SevenNet-l3i5 (machine-learned potential) run on Ti2PtNiAl2 (P-6m2) finished: bulk modulus = 159 GPa
PBEsol run on ZnAlPS (R3m) finished: bulk modulus = 82 GPa
SevenNet-0 (machine-learned potential) run on LiCu2SbS4 (I-42m) finished: bulk modulus = 49 GPa
PBEsol run on AlMgSn2Sr (I-4m2) finished: bulk modulus = 44 GPa